DFT results

Task: estimate the r²SCAN+rVV10 result for an isolated slab with 6 metal-atom layers built from bulk antipolar Pbca HfO2 in the (001) orientation (indexed on a 10.0 × 5.2 × 5.0 Å cell, at -3% biaxial strain, bare) (remark: not checked against measurements).
Answer: separation of cation layers 1 and 2 (layer 1 outermost, mean of the two faces) 2.550 Å, separation of cation layers 2 and 3 (layer 1 outermost, mean of the two faces) 2.582 Å and separation of cation layers 3 and 4 (layer 1 outermost, mean of the two faces) 2.577 Å

Task: estimate the CCSD(T)//ωB97X-D3(BJ) result for the gas-phase dissociative ionization e⁻ + InMe2(iPr) → InMe2⁺ + iPr + 2 e⁻ (remark: not checked against measurements).
Answer: minimum energy thermochemically required for the reaction at 0 K 8.21 eV

Q: What does r²SCAN-D4//PBE0-D3(BJ) give for the gas-phase reaction Bi(OiPr)3 → Bi(OiPr)2 + OiPr (remark: not checked against measurements)?
A: The bond dissociation enthalpy at 298 K is 264.2 kJ mol⁻¹.

Q: What does rev-vdW-DF2 on r²SCAN+rVV10 geometries give for one Cl2 molecule in densified amorphous SiO2 network (at one cell's lowest site, centred 2.75 Å from the nearest atom of the undisturbed glass, closest contact Cl to O 2.80 Å) (remark: not checked against measurements; the glass is a bond-switching model; for the intact gas, which may also react with the glass)?
A: The E(host + dissolved gas) − E(host) − E(free gas) is 0.03 eV.

Q: What does LAK on r²SCAN geometries give for an O atom (bonded to 2 In, 1 Ga and 1 Zn; to 1 In, 1 Ga and 2 Zn without the defect; 2.35 Å from the defect) at an O vacancy (charge +2; the missing O was bonded to 1 In and 3 Zn; nearest metals Zn at 2.0 Å, In at 2.2 Å, Zn at 2.4 Å, Zn at 2.7 Å and Zn at 3.3 Å) in amorphous InGaZnO4 (remark: such values missed their lab check; a learned potential made the glass; includes a lasting rearrangement of the glass)?
A: The NQCC C_Q for ¹⁷O is 2.63 MHz.

Task: estimate the r²SCAN+rVV10 result for a Ru monomer at a triangular-microfacet B step of Ru(0001) with every third edge atom replaced by Si (remark: functionals disagree on its spin; the slab's magnetism may be an artefact; the added element's arrangement is assumed).
Answer: step-foot site energy referenced to the terrace -0.529 eV

Task: estimate the DD-r²SCAN result for a chromium-on-zirconium substitution in monoclinic zirconium(IV) oxide (net spin 0 μB at charge +2 and 1 μB at charge +1) (remark: the same atoms are lower as another defect; the spin is unsure; the host itself traps this carrier about as well).
Answer: (+/2+) CTL above the VBM 0.64 eV and (+/2+) CTL below the CBM 5.37 eV

Q: What does HSE06 + Boltzmann transport with a constant mean free path give for LaAg2 [Imma, orthorhombic] (r2SCAN structure, axes a < b < c) (remark: the same calculation in r2SCAN missed its lab check)?
A: The effective carrier density derived from the magnitude of the averaged Hall coefficient at 295 K is 11.4 ×10²² cm⁻³ and the ratio of Hall mobility to mean free path (in nm) at 295 K is 0.355 cm²/(V s).

Q: What does RPBE give for aluminum–tantalum divacancy in Al3Ta (tantalum trialuminide) [I4/mmm, tetragonal] (D022 structure) (remark: the same calculation in r2SCAN missed its lab check on diffusion in compounds; a lower path may exist)?
A: The migration barrier in the basal plane is 2.28 eV, the sum of defect formation energy and basal-plane migration barrier, stoichiometric crystal at 300 °C is 4.70 eV, the c-axis migration barrier is 3.33 eV, the Ea of diffusion along [001], formation energy included, stoichiometric material at 300 °C is 5.74 eV and the migration barrier along the c axis relative to the lowest metastable state on the path is 3.03 eV.

Q: What does PBEsol (partly with r²SCAN force constants) + T-matrix and Boltzmann transport give for a germanium-on-carbon substitution in zincblende carborundum (charge +2, 2 unpaired electrons, no free-carrier scattering, 1e20 defects/cm³) (remark: the same calculation in r2SCAN missed its lab check on dopants that give free carriers; the defect's scattering is probably a little low; leaves out scattering by the defect's spin or reorientation; rough, as its electronic state depends on the k-points)?
A: The average phonon-defect relaxation rate 1/τ at 2 THz, force-constant change only is 0.38 ns⁻¹, the average phonon-defect relaxation rate 1/τ at 3 THz, force-constant change only is 2.2 ns⁻¹, the average phonon-defect relaxation rate 1/τ at 4 THz, force-constant change only is 8.7 ns⁻¹, the average phonon-defect relaxation rate 1/τ at 6 THz, force-constant change only is 100 ns⁻¹, the average phonon-defect relaxation rate 1/τ at 8 THz, force-constant change only is 210 ns⁻¹ and the average phonon-defect relaxation rate 1/τ at 12 THz, force-constant change only is 110 ns⁻¹.

Task: estimate the r²SCAN+rVV10 result for the reaction Si-O + H2 → Si-H + H-O of one molecule with one Si-O bond in amorphous SiOCN with 11% H (modelled as Si40O40N18C10H14) (at one 1.62 Å bond picked as typical, with the attacked Si bonded to 3 O and 1 N, and the leaving O to 2 Si at an angle of 120° to the bond) (remark: not checked against measurements; the glass is a bond-switching model).
Answer: ΔE(free molecule + empty glass → pre-reaction complex) -0.09 eV

Task: estimate the B2GP-PLYP-D3(BJ)//ωB97X-D3(BJ) result for the gas-phase dissociative ionization e⁻ + Ta(NtBu)(NH2)3 → Ta(NtBu)(NH2)2⁺ + NH2 + 2 e⁻ (remark: not checked against measurements).
Answer: minimum energy thermochemically required for the reaction at 0 K 10.61 eV